Computed values

Q: What does HSE06 give for a N vacancy paired with C substituting for B in hexagonal BN (at the measured lattice, charge -1, spin 1/2, about C1 symmetry, nucleus: B with 3 N at 1.46 to 1.56 Å, 3.03 Å from the atom with the most spin) (remark: this charge is never the stable one; in a test radical the isotropic part was over 25% off the all-electron value)?
A: The smallest-magnitude principal value of the ¹¹B hyperfine tensor is 0.59 MHz, the middle ¹¹B hyperfine tensor eigenvalue (ordered by magnitude) is -1.33 MHz, the largest-magnitude principal value of A(¹¹B) is -3.11 MHz and the core spin-polarisation contribution to the ¹¹B Fermi contact term is -1.53 MHz.

Task: estimate the LAK on r2SCAN geometries result for an O atom (bonded to 4 In; 2.78 Å from the defect) at an O vacancy (charge 0; the missing O was bonded to 3 In and 1 Zn; nearest metals In at 2.0 Å, In at 2.2 Å, In at 2.5 Å, Zn at 3.3 Å and In at 3.5 Å) in amorphous In-Zn oxide (In:Zn = 5:1) (remark: such values missed their lab check; a learned potential made the glass; it may ionize in a larger cell).
Answer: C_Q(¹⁷O) -2.72 MHz

Task: estimate the r2SCAN ΔSCF on r2SCAN+rVV10 geometries result for a C atom (in C10H14InO4; bonded to O and 2 C; one of 4 alike) of the adsorbed product of the step O-H* + In(acac)3 → O-In(acac)2* + Hacac on hydroxylated wurtzite ZnO(0001) with a bridging OH density of 5.6 × 10¹⁴ cm⁻² (surface coverage 0.92 nm⁻²) (remark: not checked against measurements; the slab has an unscreened polarization field; the product may have lower forms; less sure, as electrons probably drifted into a level that the hole pulls down).
Answer: core-level C 1s binding-energy shift (relative to C bonded to O and 2 C in gaseous In(acac)3) -1.67 eV and final-state (screening) part of the C 1s shift (relative to C bonded to O and 2 C in gaseous In(acac)3) -1.07 eV

Q: What does harmonic transition-state theory on rev-vdW-DF2 give for the reaction BH2N(C(CH3)(NCH3))(CH3)* → BHN(C(CH3)(NCH3))(CH3)* + H* on Ru(0001) (remark: this method missed its lab check on barriers; a lower, chelated state may have been missed)?
A: The log10(k1/s⁻¹), forward step, T = 200 °C is 12.3, the log10(k1/s⁻¹), forward step, T = 300 °C is 12.5 and the log10(k1/s⁻¹), forward step, T = 400 °C is 12.7.

Q: What does PBEsol give for an isolated 3 nm thick (111) slab of Co in Fm-3m (at 300 K, for charge transport in the [1-21] direction in a slab of 15 atomic planes) (remark: not checked against measurements)?
A: The ballistic-limit G/W (chemical potential shift Δμ = -0.2 eV) is 45.0 G₀/nm, the ballistic-limit G/W (chemical potential shift Δμ = -0.1 eV) is 47.4 G₀/nm, the ballistic-limit G/W (chemical potential shift Δμ = +0.1 eV) is 51.5 G₀/nm and the ballistic-limit G/W (chemical potential shift Δμ = +0.2 eV) is 54.5 G₀/nm.

Q: What does r2SCAN+rVV10 with HSE06 band edges give for interstitial Fe in 2H-MoTe2 in P63/mmc (remark: a lower state may be missing)?
A: The ZPL position for hole capture by a center of charge 0 is 0.63 eV, the Franck–Condon relaxation energy on hole trapping by the 0 charge state is 0.04 eV and the free-to-bound emission linewidth at room temperature (hole capture in charge state 0) is 0.10 eV.

Q: What does PBEsol ΔSCF on r2SCAN+rVV10 geometries give for a Cl atom (bonded to Al; Cl-Al 2.07 Å) of intact adsorbed AlCl3 on Si(100)-(2×1):F with F–Si–Si–F dimers (surface coverage 0.85 nm⁻²) (remark: not checked against measurements; at best metastable, as a reacted form is lower)?
A: The Cl 2p3/2 binding energy shift relative to Cl bonded to Al in gas-phase AlCl3 is -1.30 eV.

Task: estimate the PBEsol result for the band of the torsion of OH bonded to Hf (mixed with the Hf-O stretch of OH bonded to Hf; one mode per cell) at the reacting site before the step O-H* + AlMe3 → O-AlMe2* + CH4 on hydroxyl-terminated monoclinic HfO2(-111) with 2.3 terminal and 2.3 bridged OH per nm² (1.3 nm² per periodic cell) (remark: such values missed their lab check in r2SCAN+rVV10).
Answer: harmonic wavenumber 537 cm⁻¹

Task: estimate the LAK on r2SCAN geometries result for a Zn atom (bonded to 4 O; 3.76 Å from the defect) at an O vacancy holding one H (charge -1; as H on metal; the missing O was bonded to 3 Ga; nearest metals Ga at 1.7 Å, Ga at 2.0 Å, Ga at 2.2 Å, Ga at 3.0 Å and Zn at 3.3 Å) in InGaZnO4 quenched into the amorphous state at 3 K ps⁻¹ (remark: such values missed their lab check; a learned potential made the glass; metals trap two of the electrons, and in HSE06 such forms are almost never as stable as charge +1).
Answer: ⁶⁷Zn NQCC (C_Q) 13.8 MHz

Q: What does r2SCAN+rVV10 give for the band of the O-H stretch of weakly hydrogen-bonded OH bonded to Si (the higher in wavenumber of 2 such; 3 modes per cell) at the reacting site before the step Al-O-H* + HfCl4 → Al-O-HfCl3* + HCl (earlier: AlMe3 monomer binds at O-H and loses Me as CH4, then H2O replaces the grafted group's Me with OH, releasing CH4 (twice)) on low-cristobalite SiO2(101) (single-silanol coverage: 4.9 nm⁻²) (1.6 nm² per periodic cell)?
A: The d_avg of the bonds involved in the stretching mode is 0.964 Å, the longitudinal interatomic force constant (Cartesian IFC) of the bond is 49.0 eV/Å² and the hydrogen-bonded H···O separation is 2.52 Å.

Task: estimate the r2SCAN+rVV10//rev-vdW-DF2 result for Pt(PF3) on the (111) surface of platinum (remark: the same calculation in rev-vdW-DF2 missed its lab check).
Answer: formation energy referenced to solid Pt and gas-phase HF, PH3 and H2 -2.61 eV

Q: What does PBEsol on r2SCAN geometries give for Ge on Al's site in ScAl in Pm-3m (remark: not checked against measurements)?
A: The Ge impurity formation energy, referenced to bulk Ge and bulk Al is -0.26 eV.